Simulation summary

Compound  Symmetry  Case  Theory  Electron affinity χ [eV]
Ge3N4  -  slab model of the (0001) surface, ca. 8 Å thick, outermost nitrogen exchanged for antimony  PBEsol  4.44
FrLuSe2  -  slab model of the (11-20) surface, thickness: approx. 8 Å, indexing: ordered cell, substitution: Cs for outermost Fr  r2SCAN  1.80
(010)-oriented Ga2AlNAs2 surface  Cm, no. 8  3.7 Å thick film  HISS  3.16
(100)-oriented MgCuZn2Se4 surface  I-42m, no. 121  11.2 Å thick film  r²SCAN+D3(BJ)  3.84
Y2PbTe4  C2/m  (001) surface, 20.4 Å film  BEEF-vdW  5.06
(001)-oriented KInS surface  Cmcm, no. 63  12.0 Å thick film  HSE06  2.62
CdBr2  -  Zn substitutional on Cd (Zn_Cd) in a sheet, site fraction 1/12  r²SCAN+rVV10  3.57
(100)-oriented ZnIn2SnSb4 surface  I-42m, no. 121  6.4 Å thick film  HSE06  4.57
(010)-oriented Hg3SSe2 surface  Cc, no. 9  12.8 Å thick film  HSEsol  4.94
(110)-oriented K2Pd2CoS4 surface  Fmmm, no. 69  10.5 Å thick film  HSE06  3.67
(010)-oriented MgHgS2 surface  Pmc21, no. 26  14.0 Å thick film  HSE06  4.38
(110)-oriented Cs2RbScF6 surface  Fm-3m, no. 225  9.9 Å thick film  PBEsol  1.66